DFT results

We ran r2SCAN on a Ga atom (bonded to 4 O at 1.82 to 1.85 Å) in a-In–Ga–Zn–O with cation ratio In:Ga:Zn = 1:3:2 (quenched structure 5, no defects) (remark: such values missed their lab check; a learned potential made the glass) and found that its C_Q (e²qQ/h) of ⁷¹Ga is -6.7 MHz and its electric-field-gradient (EFG) asymmetry η is 0.65. When Te on O's site in beta-Ga2O3 (C2/m) (in its lowest form at each charge) is calculated with r2SCAN (remark: not checked against measurements), the Ω_rel at q = 0 is 23.9 Å³, the strain derivative of the formation energy in charge state 0 under tensile biaxial strain in the (001) plane is -271 meV/% and the strain derivative of the defect formation energy under uniaxial tension along [100], charge state 0 is -55 meV/%. We ran r2SCAN on a F–In defect pair (FO–InSn) in rutile tin(IV) oxide (charge 0, atom: In with 5 O at 2.09 to 2.14 Å and 1 F at 2.29 Å, part of the defect) and found that its ground-state q_Bader(In) is 2.02 e. We ran HSE06 on a P substitutional on Ce (PCe) in cubic ceric oxide (atoms exchanged with reservoirs of the pure elements) (remark: a hybrid suits this metal reservoir poorly; not checked against measurements) and found that its formation energy ΔE_f with the Fermi level at the center of the bandgap is 4.73 eV, its favoured charge state with the Fermi energy at the middle of the band gap is 1 e and its formation energy (charge +1, Fermi level at VBM) is 2.92 eV. We ran HSE06-D3//r2SCAN+rVV10 on CF adsorbed on the clean, buckled-dimer Si(100)-p(2×2) surface (coverage 0.85 per nm², reacted: split into C (on Si) and F (on Si), 1 C-F bond opened) (remark: the same calculation in r2SCAN+rVV10 missed its lab check; other products may be lower) and found that its adsorption energy with surface reaction, referenced to the gas-phase molecule (exothermic negative) is -5.61 eV. We ran optB88-vdW//rev-vdW-DF2 on Al(N(CH3)2)2Cp adsorbed on Al-terminated θ-CuAl2(001) (remark: the same calculation in rev-vdW-DF2 missed its lab check on binding energies) and found that its Gibbs free energy change on adsorption (harmonic) at 200 °C and 10 Pa is -1.08 eV, its Gibbs free energy change on adsorption (harmonic) at 300 °C and 10 Pa is -0.75 eV and its Gibbs free energy change on adsorption (harmonic) at 400 °C and 10 Pa is -0.42 eV. We ran rev-vdW-DF2 on HCOOH adsorbed on the Mo(110) surface precovered with 8.0 × 10^14 Cl atoms/cm² (lateral cell area: 1.12 nm²) and found that its adsorbate net charge from Bader charge analysis is -0.94 e, its adsorption-induced work function shift Δφ is -0.12 eV and its maximum harmonic vibrational wavenumber of the adsorbate is 3421 cm^-1. When MoOBr4 adsorbed on the Si-terminated (10-11) surface of hexagonal MoSi2 is calculated with r2SCAN+rVV10//rev-vdW-DF2 (remark: the same calculation in rev-vdW-DF2 missed its lab check; the surface itself rearranges), the surface binding energy of the adsorbate, E_b (negative if bound) is -4.05 eV and the E_form using solid Mo and HBr, H2O and H2 gases as references is -5.01 eV. When a Sr substitutional on Hf (SrHf) in ferroelectric orthorhombic hafnium(IV) oxide is calculated with HSE06, the shortest Sr–O separation, defect charge +2 is 2.37 Å, the distance of the Sr atom from the lattice site, charge +2 is 0.57 Å, the shortest Sr–O separation, defect charge -1 is 2.31 Å, the distance of the Sr atom from the lattice site, charge -1 is 0.15 Å, the shortest Sr–O separation, defect charge -2 is 2.24 Å and the distance of the Sr atom from the lattice site, charge -2 is 0.10 Å. When a shorted capacitor of wurtzite AlN (0001) between Cu(110) electrodes (8 cation planes thick, fcc Cu strained to fit the film, abrupt single-domain model) is calculated with LDA on r2SCAN+rVV10 geometries (remark: not checked against measurements), the out-of-plane electric field in the film (negative when opposite to the polarization) is -6.5 MV/cm. When a vacancy on the Al sublattice (VAl) in Al3Pt2 (P-3m1) is calculated with PBEsol (remark: the same calculation in r2SCAN missed its lab check on diffusion in compounds), the effective energy of formation of the defect at 300 °C, stoichiometric crystal is 1.83 eV. We ran ωB97M-V//ωB97X-D3(BJ) on the SnCl2I⁻ + Cl dissociation channel of electron attachment to an isolated SnCl3I molecule (remark: not checked against measurements) and found that its thermochemical threshold at 0 K is -0.52 eV. When Ni-site Sn at the [1-10] symmetric tilt Σ3 (112) grain boundary in CsCl-type NiAl (one solute per 0.80 nm² of boundary area) is calculated with RPBE (remark: not checked against measurements), the Rice-Wang change in work of separation per solute atom, solute at its most stable site on either fracture surface (negative if embrittling) is -3.28 eV. When a Zn atom (neighbours O at 1.90, 1.99, 2.01 and 2.06 Å; nearest metal Ga at 2.73 Å; 2.07 Å from the defect) at an O vacancy (charge +2; the missing O was bonded to 1 In and 3 Zn; nearest metals Zn at 2.1 Å, In at 2.2 Å, Zn at 2.7 Å, Zn at 2.8 Å and Ga at 3.3 Å) in a-InGaZnO4 (low density, 5.53 g/cc) is calculated with LAK ΔSCF on r2SCAN geometries (remark: not checked against measurements; a learned potential made the glass; without the cell's charged background, about 0.2 eV higher per unit of positive charge), the XPS chemical shift ΔE_b of the Zn 2p level relative to its mean in the defect-free film is 0.57 eV. When electron-impact cracking of HfHCl3 gas to HfCl3⁺ + H + 2e⁻ is calculated with ωB97M-V//ωB97X-D3(BJ) (remark: not checked against measurements), the thermochemical threshold at 0 K is 11.06 eV. When the gas-phase reaction Rh(iPr-amd)3 → Rh(iPr-amd)2 + iPr-amd (iPr-amd: N,N'-diisopropylacetamidinato) is calculated with r2SCAN-D4//PBE0-D3(BJ) (remark: not checked against measurements), the BDE_298 is 258.6 kJ/mol.